r²SCAN run on V_O + 2 H near the a-ZrO₂/a-Al₂O₃ interface, 0.1 Å deep in a-Al₂O₃, measured from interface 1 (remark: one site in one model; a metastable level in HSE06; the glass itself may hold the carrier; the same calculation in HSE06 missed its lab check) finished: +2/+1 trap level above the valence band edge of amorphous ZrO₂ = 3.62 eV
HISS run on missing O atom near the interface of amorphous ZrO₂ with amorphous SiO₂, site in the amorphous ZrO₂ film, 2.0 Å off interface 2, CN = 3 (Zr) (remark: one site in one model; the glass itself may hold the carrier; a lower structure may be missing; the same calculation in HSE06 missed its lab check) finished: +2/0 trap level above the valence band edge of amorphous ZrO₂ = 5.43 eV